Calculated properties

We ran PBEsol on Mg2Pd5Al in Pbam and found that its computed electronic band gap is 0.0 eV.
We ran HSE06 on a thin (111)-oriented layer of Cu2P (~12 Å thick, outermost Cu replaced by Pd) and found that its computed electronic band gap is 0.0 eV.
When the (110) surface of MgTaIrZn in F-43m (film thickness 17.7 Å) is calculated with HSE06, the computed electronic band gap is 0.0 eV.
When scheelite-type rubidium perrhenate is calculated with GW (G0W0@r2SCAN), the computed electronic band gap is 7.8 eV.
When the (110) surface of ScInZnSe3 in Cmcm (7.5 Å film) is calculated with PBEsol, the computed electronic band gap is 1.7 eV.
We ran LDA on a 2D form of zirconium(IV) telluride in P6_3mc (layer count 2) and found that its computed electronic band gap is 0.0 eV.
We ran HSE12 on the (0001) surface of Pd3In in P63/mmc (9.1 Å film) and found that its computed electronic band gap is 0.0 eV.
We ran HSE06 on Mg4AgCu in I422 and found that its computed electronic band gap is 0.0 eV.
When the (010) surface of ordered In0.8Ga0.2As0.8Sb0.2 in Cm (film thickness 8.6 Å) is calculated with HISS, the computed electronic band gap is 1.7 eV.
We ran r²SCAN on the (110) surface of Ag9Cu in Pmmm (6.9 Å film) and found that its computed electronic band gap is 0.0 eV.
When Mg2ZnO3 in Ama2 is calculated with HSE06, the computed electronic band gap is 3.7 eV.
When a thin (001)-oriented layer of Mg2Pd4Sn3 (~9 Å thick ({0001} of the parent hexagonal lattice), outermost Sn replaced by Pb) is calculated with HSE12s, the computed electronic band gap is 0.0 eV.
When the (100) surface of Cr8N in P4_2/mnm (film thickness 8.2 Å) is calculated with r²SCAN, the computed electronic band gap is 0.0 eV.
We ran r2SCAN+D3(BJ) on CsTeSe3 in P21/c and found that its computed electronic band gap is 0.9 eV.
When the (001) surface of aluminium phosphide in P4_2/mnm (film thickness 15.6 Å) is calculated with HISS, the computed electronic band gap is 2.8 eV. In the lab, bulk AlP (zincblende, F-43m) shows a band gap of 2.45 eV (298 K, indirect).
We ran vdW-DF3-opt2 on MgCd8 in I4/mmm and found that its computed electronic band gap is 0.0 eV.